the aqueous half-reaction [VO(H2O)5]²⁺ + e⁻ ⇌ [V(OH)2(H2O)4]⁺ was studied in PBE0-D3(BJ)/SMD//B3LYP-D4 with 12 explicit outer waters (remark: the method's mean absolute error on like measurements is 0.19 V; a structure keeps a stray imaginary mode), where its standard electrode potential relative to the standard hydrogen electrode (SHE) equals 0.43 V. Within LDA on r2SCAN+rVV10 geometries, a free-standing HfO2 slab (parent phase: monoclinic P21/c, orientation: (-111), cation layers: 6) (adsorbate-free, 2 Nd substituted for Hf and 1 O removed per 44 Å² cell, Nd one cation layer below the outermost) (remark: the same calculation in r2SCAN+rVV10 missed its lab check) is found to have a segregation energy from the film's middle (negative if favorable) of -0.404 eV per Nd. The reaction [C2F3O2]* + HfCl4 → Cl* + [C2F3O2]HfCl3* at a full inhibitor layer of CF3COOH (bound by CF3COOH → C2O2F3* + ½ H2; 6.1 per nm²) on clean Cu(111) (1.48 nm² surface unit cell) was studied in r2SCAN+rVV10 (remark: not checked against measurements; a chelated product may be lower), where its reaction energy before product desorption, relative to the separated reactants equals -0.42 eV. antipolar orthorhombic (Pbca) Hf0.5Zr0.5O2 with La on 6.25% of the cation sites, Ge on 3.12% of the cation sites and compensating vacancies on 1.56% of the O sites (stress-free, one quasi-random Zr15Hf14La2GeO63 cell) was studied in r2SCAN+rVV10, where its volume per cation equals 33.73 Å^3. Within TASK on r2SCAN geometries, the coherent twin interface on the (111) plane in BeTe (F-43m) (rotation twin, repeat distance 36 Å along the normal) (remark: not checked against measurements; a shift away from the gap comes only from the repetition) is found to have a calculated band gap reduction of -0.039 eV, a ΔEv relative to the perfect crystal of 0.009 eV and a conduction band offset relative to the perfect crystal (positive upward) of 0.047 eV. The reaction MoCl5 → MoCl4* + Cl* at a full inhibitor layer of aniline (bound by aniline + OH* → C6H6N* + H2O; 2.7 per nm²), less one molecule per cell, on amorphous MoO3 with an OH density of 4.1 nm⁻², as a model of native Mo oxide (1.46 nm² surface unit cell) was studied in HSE06-D3(BJ)//r2SCAN+rVV10 (remark: not checked against measurements; a structure isn't fully relaxed; from a constrained structure, not a true saddle; one patch of a glass that a learned potential made), where its ΔE‡ relative to the separated reactants equals -0.81 eV, its transition-state energy relative to the adsorbed state equals 1.07 eV and its ΔETS = ETS(with inhibitor) − ETS(without inhibitor), best site on each surface equals -0.39 eV. Within rev-vdW-DF2, SiH2SiH2 adsorbed on Si-terminated tetragonal MoSi2(112) (remark: some starts fell apart, so it may be short-lived) is found to have a Bader charge on the adsorbate (net) of 0.07 e, a Δφ on adsorption at 1.24 nm² per adsorbate of 0.10 eV and a highest harmonic vibrational frequency of the adsorbate of 2120 1/cm. Within DD-RSH-CAM, Ru_Al in rhombohedral perovskite AlLaO3 (remark: the carriers may be the host's own; a charge may not be stable; a further charge may be stable) is found to have a most positive thermodynamically stable charge state of 3 e. one Ir atom on a free-standing h-BN sheet, one layer thick, with a 21.8° grain boundary built from 5-7 dislocation cores with B-B bonds (landing site when arriving from above) was studied in r2SCAN+rVV10 (remark: this method missed its lab check), where its height above the mid-plane of the sheet equals 2.06 Å. Within HSE06 on r2SCAN geometries, an O atom (neighbours Ga at 1.87 Å (which has 4 O), Zn at 2.19 Å (4 O), In at 2.31 Å (5 O), In at 2.35 Å (5 O); 2.79 Å from the defect) at an O vacancy (charge +2; the missing O was bonded to 3 In and 1 Zn; nearest metals In at 2.4 Å, In at 2.4 Å, In at 2.4 Å, Zn at 2.9 Å and In at 3.2 Å) in amorphous In-Ga-Zn-O (In:Ga:Zn = 3:1:2) (remark: such values missed their lab check; a learned potential made the glass; the sign means little, as η is near 1) is found to have a ¹⁷O quadrupolar coupling constant C_Q of 3.96 MHz and a quadrupolar asymmetry parameter ηQ of 0.98. wurtzite Al0.67Sc0.33N alloyed with B at 16.7% of the cation sites (film orientation (0001), biaxial strain +1%, one Al24Sc16B8N48 SQS, switching path: uniform, via layered hexagonal) was studied in r2SCAN, where its Ps along c (ΔP/2) equals 95.3 μC/cm2. the decomposition of chemisorbed or physisorbed Al(CH3)2Cl to surface-bound Al(CH3)2 and Cl on Al/Ni-terminated NiAl(110) was studied in rev-vdW-DF2 (remark: this method puts whole depositions too far uphill), where its ΔEr (each adsorbed species calculated separately) equals 0.18 eV. CH4* dissociation to CH3* and H* on the Mo/N termination of β-Mo2N(001) was studied in r2SCAN+rVV10//rev-vdW-DF2 (remark: not checked against measurements), where its ΔEr (each adsorbed species calculated separately) equals -0.05 eV. Within DD-RSH-CAM, Mg_i in ferroelectric TaLiO3 (R3c) (remark: a lower state may be missing; a further charge may be stable; this method missed its lab check) is found to have a lowest thermodynamically stable charge state of 0.00 e. Within DLPNO-CCSD(T)/CBS//B3LYP-D4 plus ωB97M-V/SMD solvation, the reaction of HF with Si(OSiH3)(OH)2–OSiH3 (model compound for SiO2) that cleaves the Si–O linkage in aqueous solution (2 additional explicit water molecules, 1 M etchant, associative mechanism) (remark: this method missed its lab check; in ωB97M-V/SMD it lies below a neighboring minimum, so is no barrier from that side) is found to have a relative Gibbs energy of TS2 (hydrogen transfer, 25 °C, separated reactants as zero) of 57.3 kJ/mol. Within rev-vdW-DF2, an ordered monolayer of the thiol C18H38S (R-SH → RS* + H*, R = octadecyl, H* on a surface anion) on bare rutile TiO2(110) (areal density 5.23 nm⁻², 2-molecule supercell) (remark: this kind of calculation missed its lab check; sensitive to the slab's thickness; such changes were mostly too negative; not every molecule is bonded to the surface; protons moved, so the layer isn't quite the equation's product) is found to have a coating-induced vacuum level shift without band bending of -0.92 eV.